Simulation summary

orthorhombic Sc3Cu (Immm, no. 71), (010)-oriented surface, 7.1 Å thick layer / DFT (LDA) (remark: doubtful: it includes the strain energy of another functional's geometry) / surface energy per unit area: 1.30 J m⁻²
orthorhombic MgCdZnSe3 (Imm2, no. 44), (010)-oriented surface, 8.3 Å thick layer / hybrid DFT (HSE06) / electron affinity (EA): 3.67 eV
rhombohedral Rh2Pd3 (R-3m, no. 166), (0001)-oriented surface, 11.1 Å thick layer / hybrid DFT (HSE06) / calculated band gap E_g: 0.00 eV
cubic Ta6PtSn (Pm-3, no. 200), Pt_{Sn}⁰ defect, pure-element reservoirs, 32-atom supercell / SevenNet-0 (machine-learned potential) / E_form: -1.12 eV
cubic Ba3Nb4O12 (Im-3m, no. 229), Ba_{Nb}⁰ defect, periodic cell with 38 atoms / DFT (PBEsol) / density of states within about 0.4 eV of the Fermi energy: 0.076 states/eV per atom
tetragonal Pd5HgP (P4/mmm, no. 123), Zn_{Hg} defect, 1/4 substitution / DFT (r2SCAN) / density of states within about 0.4 eV of the Fermi energy: 0.386 states/eV per atom
cubic ZrS2 (zirconium(IV) sulfide) (Fd-3m, no. 227), (001)-oriented surface, 12.9 Å thick layer / DFT (PBEsol) / electron affinity (EA): 5.42 eV
rhombohedral BaPtAl2 (R3m, no. 160), (11-20)-oriented surface, 4.4 Å thick layer / DFT (r2SCAN) / surface energy per unit area: 0.92 J m⁻²
triclinic CsVS3 (P-1, no. 2), (110)-oriented surface, 9.9 Å thick layer / DFT (PBEsol) / average distance from each atom to its closest neighbor: 2.374 Å / distance between the top and bottom atomic planes of the slab: 9.348 Å / shortest interatomic distance: 2.086 Å
Sn3Sb4 (P-43m) / hybrid DFT (HSE06) / calculated largest spacing between adjacent energy levels near the Fermi level: 0.426 eV / calculated gap between the highest occupied and lowest unoccupied levels: 0.426 eV
MgHfCuZn (F-43m) / DFT (PBEsol) / bulk modulus: 106 GPa
rhombohedral Al2B5N7 (R3m, no. 160) / DFT (PBEsol) / bulk modulus: 297 GPa
orthorhombic SrAgAl2Si (Imm2, no. 44), (100)-oriented surface, 8.4 Å thick layer / DFT (LDA) / vacuum work function: 3.88 eV
2H delafossite silver aluminum oxide, As_{Al} defect, 1/8 substitution / OFR2 (remark: doubtful: it includes the strain energy of another functional's geometry) / substitutional energy: 6.83 eV
monoclinic Ga2Al2B2As5P (C2, no. 5) / vdW-DF2 (remark: doubtful) / CBM effective mass: 0.37 m₀
hexagonal Sc2ZrAl6 (P6/mmm, no. 191) / DFT (PBEsol) / bulk modulus: 97 GPa
orthorhombic LiCdTi2Al2Ga2 (Fmm2, no. 42) / DFT (LDA) (remark: doubtful: it includes the strain energy of another functional's geometry) / formation energy referenced to the Pmm2 phases of CdTiAlGa and LiTiAlGa: -0.289 meV per atom
TaNbMoP3 (Amm2), (010) surface, 9.8 Å film / DFT (r2SCAN) (remark: doubtful: the cells may differ in a second way, such as a distortion that only some of them made, so their differences needn't come from the stated change) / density of states within about 0.2 eV of the Fermi energy: 0.539 states/eV per atom
tetragonal Au2Al (I41/amd, no. 141), (001)-oriented surface, 11.4 Å thick layer / DFT (LDA) / vacuum work function: 4.66 eV
tetragonal Ti4CoZn3 (P4/mmm, no. 123), (110)-oriented surface, 8.5 Å thick layer / HSEsol / net spin moment: 0.43 μB/atom
Pd2InS3 (P-3m1), Sn substituting for In, 1 in 6 / DFT (PBEsol) / density of states within about 0.4 eV of the Fermi energy: 0.432 states/eV per atom
monoclinic TlZnCl3 (C2/m, no. 12), (001)-oriented surface, 4.9 Å thick layer / HSE12 / electron affinity (EA): 2.32 eV
tetragonal LaAu2Zn2 (I4/mmm, no. 139) / DFT (r2SCAN) / density of states within about 0.4 eV of the Fermi energy: 0.528 states/eV per atom
orthorhombic BaInP (Pnma, no. 62), Sb_{P} defect, 1/8 substitution / GAM / density of states within about 0.4 eV of the Fermi energy: 0.193 states/eV per atom